Computed values

compound; symmetry; system; method; remark; result; experiment
cubic boron arsenide; F4̄3m, no. 216; -; PBE; -; calculated band gap 1.19 eV; band gap = 1.81 eV (cubic)
palladium sulfide (PdS); P6₃/mmc, no. 194; lattice parameters set to NiS values; LDA; -; calculated band gap 0.00 eV; PdS (P42/m): band gap = 1.6 eV (approximate, n-type)
Ti-Ta-Ir compound TiTaIr₂; P4/mmm, no. 123; -; r2SCAN; -; "resistivity times mean free path, ρλ (in the basal plane) 8.960 10⁻¹⁶ Ω m²; resistivity times mean free path, ρλ (along c) 16.61 10⁻¹⁶ Ω m²"; -
TiTaNbAl5; P4/mmm; -; PBEsol; without LO-TO splitting; highest zone-center phonon 333 cm-1; -